the elementary step *AlCl + *H → *Al + *HCl over Mo(110) was studied in harmonic transition-state theory on rev-vdW-DF2 (remark: this method missed its lab check on barriers; a lower path, on which other bonds change too, may exist; a much lower path may exist), where its base-10 logarithm of the per-site forward rate constant in s⁻¹ at 200 °C and unit coverages equals -20.5, its base-10 logarithm of the per-site forward rate constant in s⁻¹ at 300 °C and unit coverages equals -14.3, its base-10 logarithm of the per-site forward rate constant in s⁻¹ at 400 °C and unit coverages equals -9.9 and its log10 of the reverse rate constant in s⁻¹ at 300 °C, per site at unit coverages equals 3.6.

Randomly placed Si atoms on Ti sites in TiN (Fm-3m) (12.0 per 100 lattice sites, or 24% of the Ti sites) was studied in r2SCAN on PBEsol geometries, where its approx. Ti share of PDOS(EF) equals 88 %, its approx. N share of PDOS(EF) equals 9 % and its approx. Si share of PDOS(EF) equals 3 %.

A C atom (bonded to H and 2 C) of intact adsorbed acetylacetone (enol) on bare Al(111) (coverage 0.91 per nm²) was studied in RPBE ΔSCF on r2SCAN+rVV10 geometries (remark: its lab check passed, but had no case like this), where its binding energy Eb of the carbon 1s level with respect to the Fermi energy after calibration to one experimental line equals 284.08 eV.

Within optB88-vdW//rev-vdW-DF2, the dissociation step *CC(O)O → *CO2 + *C on the (0001) facet of Ru (remark: not checked against measurements) is found to have a reaction energy with each species adsorbed separately of -0.28 eV.

Within r2SCAN+rVV10, Cr_Hf in free-standing monolayer 1T-HfS2 (remark: depends on the cell's size; the carrier is lower when delocalised; such values missed their lab check) is found to have a (2+/+) defect level above the top of the valence band of -0.47 eV, a (2+/+) defect level below the bottom of the conduction band of 2.09 eV and a defect level ε(+2/+1) with respect to the vacuum level of -7.18 eV.

A Zn atom (bonded to 4 O; 3.76 Å from the defect) at an O vacancy holding one H (charge +1; as H on metal; the missing O was bonded to 1 Ga and 3 Zn; nearest metals Zn at 1.8 Å, Zn at 1.9 Å, Zn at 2.6 Å, Ga at 3.0 Å and In at 3.4 Å) in a-InGaZnO4 was studied in HSE06 on r2SCAN geometries (remark: such values missed their lab check; a learned potential made the glass), where its ⁶⁷Zn quadrupolar coupling constant C_Q equals 29.2 MHz.

The carbon-phosphorus pair (C_i–P_Si) in 4H-SiC (4H polytype, charge +1, spin 1, on the hexagonal site of Si, about Cs symmetry, nucleus: Si with 4 C at 1.82 to 1.90 Å, 2.56 Å from the atom with the most spin) was studied in DD-PBE0 on HSE06 geometries, where its Voronoi spin population of the atom equals 0.036 electrons.

Within r2SCAN-D4/SMD//B3LYP-D4, the hydrolytic cleavage of the Si–N bond in water, aided by H3PO4, at a Si(OH)-NH vertex of the otherwise H-capped Si4(NH)6 cage used to model silicon nitride (3 further explicit waters, etchant at 1 mol/L, a second alternative to the lowest path found, associative path) (remark: this method missed its lab check; the vibrations don't confirm a saddle; ωB97M-V's Si-N barriers are far below those from measured etch rates) is found to have an overall free-energy barrier ΔG‡ (25 °C, largest climb from the reactants or any earlier minimum) of 59.4 kJ mol⁻¹.

Ga(tBu)3 adsorbed on hydroxylated α-Al2O3(0001), with 15.3 bridging OH per nm² (coverage 0.73 per nm², intact) was studied in r2SCAN+rVV10, where its q_ads (Bader, net) equals -0.01 e and its vacuum level shift ΔE_vac due to adsorption equals 0.34 eV.

Within HSE06 on r2SCAN+rVV10 geometries, wurtzite AlN with La on 16.7% of the cation sites ((0001) film at +1% biaxial strain, one quasi-random Al40La8N48 cell, lowest unconstrained path found for polarization reversal in 48 formula units) is found to have a calculated energy gap (at the transition state) of 3.3 eV.

Within r2SCAN, a Zn atom (bonded to 4 O; 3.65 Å from the defect) at an O vacancy holding one H (charge -1; as H on metal; the missing O was bonded to 3 In and 1 Zn; nearest metals Zn at 1.9 Å, In at 2.2 Å, In at 2.2 Å, In at 2.8 Å and Zn at 3.5 Å) in amorphous multicomponent oxide with In, Ga and Zn cations in a mole ratio of 2:1:1 (remark: not checked against measurements; a learned potential made the glass; it may ionize in a larger cell; metals trap two of the electrons, and in HSE06 such forms are almost never as stable as charge +1; without the cell's charged background, about 0.2 eV higher per unit of positive charge; with the core hole its sign may differ) is found to have an initial-state contribution to the Zn 1s binding energy shift from the average over Zn atoms in the defect-free film of -0.16 eV and a defect-induced initial-state shift in the Zn 1s binding energy of the same atom of 0.30 eV.

Within r2SCAN+rVV10, MoCl5 adsorbed on a full inhibitor layer of 3-hexyne (bound by hexyne → C6H9* + ½ H2; 3.4 per nm²), less one molecule per cell, on bare W(110) (1.48 nm² cell) (remark: not checked against measurements) is found to have a non-dissociative adsorption energy (negative if bound) of -4.89 eV.

Within PBEsol on HSE06 geometries, a silicon vacancy in HfSiO4 (I41/amd, No. 141) (charge +1, spin 3/2, about Cs symmetry) (remark: this charge is never the stable one; a lower, rearranged state exists; the state is in doubt; the ground state is unsure) is found to have an integrated spin density summed over all Hf sites of -0.02 electrons, an integrated spin density summed over all O sites of 3.02 electrons and an integrated spin density summed over all Si sites of 0.00 electrons.

Within LC-ωPBE-D3(BJ)/SMD//B3LYP-D4 with no outer waters, the complexation equilibrium [Sr(H2O)9]²⁺(aq) + C6H5O7³⁻(aq) ⇌ [Sr(C6H5O7)(H2O)5]⁻(aq) + 4 H2O (ligand, in any protonation state: citrate) (remark: the same calculation in ωB97M-V/SMD missed its lab check; the method's mean absolute error on like measurements is 8.8 log units) is found to have a log K for binding at 25 °C of 14.2.

Within RPBE, CH3 adsorbed on Ir(111), with a quarter layer of O in fcc hollows (2×2) (coverage 0.98 per nm², intact) (remark: not checked against measurements) is found to have an E_ads (negative for stable adsorption) of -1.72 eV.

gaseous H2S2 (name: disulfane) was studied in PBE0-D3(BJ)//ωB97X-D3(BJ), where its IE_v equals 9.92 eV and its adiabatic ionization energy equals 8.88 eV.

a free-standing Hf0.5Zr0.5O2 slab (parent phase: tetragonal P42/nmc, orientation: (110), cation layers: 6) (indexed on a 3.6 × 3.6 × 5.2 Å cell, Hf and Zr in alternate planes, with 2 HCl taken up on each face per 26 Å² cell) was studied in LDA on r2SCAN+rVV10 geometries (remark: not checked against measurements), where its total energy of the corresponding bulk phase relative to the bulk m-phase (P21/c) equals 84.7 meV per cation.

Within harmonic transition-state theory on RPBE//rev-vdW-DF2, the reaction HBr* → Br* + H* on Si-terminated C54-TiSi2(111) precovered with 8.8 Br per nm² (1.36 nm² cell) (remark: the surface itself rearranges; an adsorbed state may be short-lived; the layer has a lower arrangement that the search missed; the layer rearranges into a higher form than its reference, and a lower one may exist; the search may have missed a lower arrangement of the layer; may include a further rebuilding of the surface; the layer is metastable) is found to have a decadic logarithm of the forward rate coefficient in s⁻¹ at 200 °C of -0.2, a decadic logarithm of the forward rate coefficient in s⁻¹ at 300 °C of 2.0 and a decadic logarithm of the forward rate coefficient in s⁻¹ at 400 °C of 3.6.

Within r2SCAN+rVV10, the reaction Si-O + NH3 → Si-NH2 + H-O of one molecule with one Si-O bond in amorphous Si40O40N18C10H14 cell representing SiOCN with 11 at.% H (at one 1.65 Å bond picked for a low transition state and for a low product, with the attacked Si bonded to 2 O and 2 N, and the leaving O to 2 Si at an angle of 134° to the bond) (remark: this method missed its lab check on reaction energies; the glass is a bond-switching model) is found to have a reaction energy relative to the gas-phase molecule and the pristine glass (negative = exothermic) of -0.96 eV.

Within r2SCAN, an In atom (neighbours O at 2.02, 2.05, 2.06 and 2.13 Å; nearest metal Ga at 3.24 Å; 2.78 Å from the defect) at an O vacancy (charge +1; the missing O was bonded to 2 In and 2 Ga; nearest metals Ga at 1.9 Å, In at 2.3 Å, Ga at 2.5 Å, In at 2.8 Å and In at 3.6 Å) in amorphous multicomponent oxide with In, Ga and Zn cations in a mole ratio of 2:3:1 (remark: not checked against measurements; a learned potential made the glass; it may ionize in a larger cell; this method's Ga and In couplings were 30 to 70% too small in two measured radicals; the isotropic part lacks core polarization; this form is never the stable one in HSE06) is found to have a ¹¹⁵In Fermi contact hyperfine coupling of 103 MHz, a smallest-magnitude principal value of the ¹¹⁵In hyperfine tensor of 99.0 MHz, a ¹¹⁵In hyperfine coupling tensor principal component (intermediate in magnitude) of 101 MHz and a ¹¹⁵In hyperfine coupling tensor principal component (largest in magnitude) of 108 MHz.

wurtzite GaN with 16.7% Lu on the cation sublattice ((0001) film at -3% biaxial strain, one quasi-random Ga40Lu8N48 cell, single domain) was studied in r2SCAN (remark: not checked against measurements), where its elastic stiffness constant C11 equals 335 GPa, its elastic stiffness constant C12 equals 163 GPa, its elastic stiffness constant C13 equals 124 GPa, its elastic stiffness constant C33 equals 356 GPa and its elastic stiffness constant C44 equals 69 GPa.

Within r2SCAN with HSE06 band edges, titanium at the gallium position in CuAu-I Ga0.5Al0.5As (an ordered alloy) (remark: such peaks were too low in GaN; this method missed its lab check on levels) is found to have an emission peak energy for radiative electron capture in charge state +1 of 0.98 eV.

the gas-phase dissociative electron attachment e⁻ + RuO2I2 → RuOI2 + O⁻ was studied in PBE0-D3(BJ)//ωB97X-D3(BJ) (remark: not checked against measurements; a ground state's spin is unsure), where its thermochemical threshold Eth(0 K) equals 2.60 eV.

The reaction O-H* + Hf(MeCp)2Me2 → O-Hf(MeCp)2Me* + CH4 (Hf(MeCp)2Me2 = dimethylbis(methylcyclopentadienyl)hafnium) on a-WO3 with 4.1 OH/nm² (W native oxide model) (1.46 nm² cell, gas at 10 Pa) was studied in transition-state theory on r2SCAN+rVV10 (remark: this method missed its lab check on sticking probabilities; one patch of a glass that a learned potential made), where its log10 of the site-normalised net rate (s⁻¹) at 150 °C, parallel reactions not considered equals 4.1, its log10 of the site-normalised net rate (s⁻¹) at 250 °C, parallel reactions not considered equals 4.0, its log10 of the site-normalised net rate (s⁻¹) at 350 °C, parallel reactions not considered equals 3.6 and its log10 of the site-normalised net rate (s⁻¹) at 450 °C, parallel reactions not considered equals 2.9.

Within DD-RSH-CAM, P on O's site in alpha-quartz SiO2 (P3221) (remark: the host's gap may be too wide; this method missed its lab check) is found to have a (3+/2+) defect level above the top of the valence band of 3.13 eV, a (3+/2+) defect level below the bottom of the conduction band of 7.80 eV, a (2+/+) defect level above the top of the valence band of 3.96 eV, a (2+/+) defect level below the bottom of the conduction band of 6.97 eV, a (+/0) defect level above the top of the valence band of 4.25 eV and a (+/0) defect level below the bottom of the conduction band of 6.67 eV.

Nickel at the hafnium position in monoclinic HfO2 (charge -2, spin 1, about C1 symmetry, nucleus: Ni with 4 O at 1.97 to 2.20 Å, part of the defect and with the most spin) was studied in HSE06 (remark: not checked against measurements), where its CQ(⁶¹Ni) equals 7.26 MHz and its EFG asymmetry (Vxx − Vyy)/Vzz equals 0.76.

Within optB88-vdW//rev-vdW-DF2, Al(N(CH3)2)2Br(ads) on aluminum/scandium-terminated Al3Sc(111) (remark: the same calculation in rev-vdW-DF2 missed its lab check on binding energies) is found to have a harmonic-oscillator adsorption free energy at 10 Pa, 200 °C of -0.68 eV, a harmonic-oscillator adsorption free energy at 10 Pa, 300 °C of -0.37 eV and a harmonic-oscillator adsorption free energy at 10 Pa, 400 °C of -0.05 eV.

Within HSE06, interstitial H next to interstitial H in rutile TiO2 (P42/mnm) (charge 0, spin 1, about C1 symmetry, nucleus: O with 3 Ti at 1.88 to 2.03 Å, 2.03 Å from the atom with the most spin) (remark: the sign means little, as η is near 1) is found to have a CQ(¹⁷O) of 1.26 MHz and an EFG asymmetry (Vxx − Vyy)/Vzz of 0.91.

Manganese at the gallium position in beta-Ga2O3 (in its lowest form at each charge) was studied in DD-r2SCAN (remark: the supercell may bias an open shell's anisotropy; not checked against measurements), where its lowest diagonal component of the elastic dipole tensor in its principal axes, for charge state +1 and a Fermi level at the valence band edge (positive if it swells the crystal) equals -3.9 eV, its second-largest principal value of the elastic dipole tensor Pij at q = +1 with the Fermi level at the valence band edge (positive sign for expansion) equals -3.9 eV and its maximum principal elastic dipole, charge +1, EF − E_VBM = 0 (positive for expansion) equals -2.0 eV.

the second intermediate in the aqueous cleavage of the Si-O bond of Si(OH)3-OGe(OH)3 (a cluster model of SiGe's oxide) by acid hydrolysis with H3O⁺ (3 further explicit waters, etchant at 1 mol/L, associative path; at this point: adduct) was studied in B3LYP-D4/C-PCM, where its length of the Si–O bond to the leaving group equals 1.954 Å.

Within ωB97M-V//PBE0-D3(BJ), the gas-phase reaction GaEt3(NCMe) → GaEt3 + MeCN (NCMe: acetonitrile) (remark: this method missed its lab check) is found to have a BDE at 298 K of 44.5 kJ mol⁻¹, a reaction Gibbs free energy at 298 K and 1 bar of 5 kJ mol⁻¹, a reaction Gibbs free energy at 500 K and 1 bar of -25 kJ mol⁻¹ and a reaction Gibbs free energy at 700 K and 1 bar of -54 kJ mol⁻¹.

Within ωB97M-V//ωB97X-D3(BJ), the gas-phase EI fragmentation MoCl5(NH2) + e⁻ → [MoCl4(NH2)]⁺ + Cl + 2e⁻ (remark: not checked against measurements) is found to have a thermochemical threshold Eth(0 K) of 10.07 eV.